DFT results

Q: What does r2SCAN give for Y₂Fe₄RhB₄ (Fmmm)?
A: The ΔEf is -0.41 eV per atom.

Task: estimate the r2SCAN+rVV10 shifted to the HSE06 gap result for In₂GaAlSe₆ (C2/c).
Answer: refractive index n for 589 nm light polarised at 15° to the c axis 3.03, refractive index along the b axis at 589 nm 3.14 and refractive index for 589 nm light polarised at an angle of 45° to the a-axis 3.18